Computed values

compound & system & functional & remark & O K-edge absorption threshold (taken at a cross-section of 0.25 Mb) [eV] & centroid energy of the O K-edge absorption spectrum between 528 and 548 eV [eV] & 1st peak energy in O K-XANES (of 3 peaks) [eV] & energy of the 2nd of 3 peaks in the O K-edge XANES [eV] & photon energy at the 3rd of 3 O K-edge absorption maxima [eV] \\
\hline
amorphous InGaZnO₄ (a-InGaZnO₄) & O atom (neighbours Ga at 1.99 Å (which has 5 O), In at 2.12 Å (6 O), In at 2.19 Å (6 O), In at 2.19 Å (6 O)), non-defective cell, melt-quench realization 6, spectrum broadened by 1 eV, photon energies calibrated using the experimental ZnO peak & r2SCAN with half a core hole & such values missed their lab check; a learned potential made the glass & 532.25 & 538.90 & 534.5 & 538.8 & 540.8 \\